Calculated properties

TlCs5Te2S in Amm2
functional: optB86b-vdW
calculated density: 4.85 g/cm^3
ΔE vs. competing phases: 25 meV atom⁻¹

PtNiSi in Pnma, ISPIN = 1
functional: r2SCAN meta-GGA
calculated density: 12.39 g/cm^3
atomisation energy per atom: 5.63 eV/atom
total DOS at the Fermi energy: 0.16 per eV per atom

TiScO3 in R-3
functional: r2SCAN meta-GGA
calculated density: 4.22 g/cm^3
atomisation energy per atom: 6.90 eV/atom

Al2Pd3Mn in P-3m1
functional: r2SCAN meta-GGA
calculated density: 8.19 g/cm^3
atomisation energy per atom: 4.56 eV/atom
total DOS at the Fermi energy: 0.375 per eV per atom

PbTeS3 in Pnma
functional: r2SCAN+rVV10
calculated density: 5.82 g/cm^3
ΔE vs. competing phases: 12 meV atom⁻¹
atomisation energy per atom: 3.22 eV/atom

Zn2SrSbAs in P3m1
functional: r2SCAN meta-GGA
calculated density: 5.56 g/cm^3
ΔE vs. competing phases: 24 meV atom⁻¹
atomisation energy per atom: 2.72 eV/atom

MgIn2Te4 in I-42m
functional: r2SCAN+rVV10
calculated density: 5.17 g/cm^3
ΔE vs. competing phases: -7 meV atom⁻¹
atomisation energy per atom: 3.05 eV/atom
lab value: density 5.39 g/cm³ (β-Cu2HgI4 type)

TiCr2O6 in P4_2/mnm
functional: r2SCAN meta-GGA
calculated density: 4.69 g/cm^3
atomisation energy per atom: 5.70 eV/atom
total DOS at the Fermi energy: 0.27 per eV per atom

AlTi2Sc in I4/mmm
functional: DFT (PBE)
calculated density: 3.82 g/cm^3
ΔE vs. competing phases: 109 meV atom⁻¹
atomisation energy per atom: 4.70 eV/atom
total DOS at the Fermi energy: 1.30 per eV per atom

Zr2O3 in P42/nmc
functional: DFT (PBE)
calculated density: 6.70 g/cm^3
ΔE vs. competing phases: 32 meV atom⁻¹
atomisation energy per atom: 7.43 eV/atom
total DOS at the Fermi energy: 0.18 per eV per atom

C3N3Br3 in C2/c
functional: r2SCAN+rVV10
calculated density: 3.17 g/cm^3
ΔE vs. competing phases: 204 meV atom⁻¹
atomisation energy per atom: 4.47 eV/atom
lab value: C3N3Br3 (Pmmn): density 2.005 g/cm³

zinc-blende beryllium sulfide in F-43m
functional: r2SCAN+rVV10
calculated density: 2.38 g/cm^3
ΔE vs. competing phases: -1237 meV atom⁻¹
atomisation energy per atom: 4.72 eV/atom
lab value: density 2.36 g/cm³ (cubic, 298 K), cohesive energy 200.8 kcal/mol (zincblende)